DFT results

PBEsol run on L12 TiRh3, indium-for-titanium substitution, on 1 of 8 sublattice sites finished: average DOS within approximately ±0.4 eV of the Fermi level = 0.893 states/eV per atom